crystal & case & method & remark & net number of Mo atoms deposited per unit area per cycle at 100 °C [atoms/nm²] \\
\hline
MoF6/AlH3(N(CH3)3) thermal ALD process for Mo on Mo(110) & doses: 10 Pa for 2 s then 100 Pa for 10 s, with 5 s purges & a mean-field microkinetic model on RPBE//rev-vdW-DF2 (worse than guessing on published processes) & this model missed its lab check; some by-products' volatility is assumed; saturation is unsure, as dense layers rebuild the surface; no growth of Mo, with solid AlF3 favoured; that may be false, as this functional puts deposition too far uphill; the co-reactant alone keeps depositing its own metal & 0.00 \\